We ran r²SCAN+D3(BJ) on dry ice (CO$_2$) (remark: doubtful) and found that its hole effective mass (harmonic mean over directions) is 4.487 m0. We ran rev-vdW-DF2 on ICl$_3$ (P-1) (at 0.5 GPa) and found that its hole effective mass (harmonic mean over directions) is 2.053 m0. We ran LDA on ZnAu$_2$SiS$_4$ (Pc) and found that its hole effective mass (harmonic mean over directions) is 0.810 m0. When Sn$_3$CdS$_3$Te (R3m) is calculated with N12, the hole effective mass (harmonic mean over directions) is 1.034 m0.